Computed values

TiCu2 (space group Fd-3m), Ta substituting for Ti, 1 in 8
functional: PBEsol+DMFT
largest paramagnetic-state d-shell local moment at long times: 0.961 Bohr magnetons
maximum instantaneous local moment of a d shell: 1.853 Bohr magnetons

Ba2Ag3Al4Sn (space group P-4m2), Ag_Al^× (site 2 of 3), calculated in a cell of 30 atoms
functional: PBEsol
remark: doubtful: it relaxed to a cell whose proportions differ from the given one's by over 8%
DOS within ~0.4 eV of E_F: 0.543 states/eV per atom

BaLaNO (space group Pmc21), P substituting for N, 12.5% P
functional: HSE06
computed largest eigenvalue gap in the neighborhood of the Fermi level: 2.120 eV
computed energy separation between the highest filled and lowest empty states: 2.120 eV

Zr2Rh2In (space group P4/mbm)
functional: PBEsol
C33: 209.4 GPa
C44: 65.30 GPa
ν_VRH: 0.343
longitudinal acoustic velocity (polycrystalline average): 5.007 km/s
shear sound speed (polycrystalline): 2.448 km/s
Debye temperature Θ_D from the average sound velocity: 310.8 K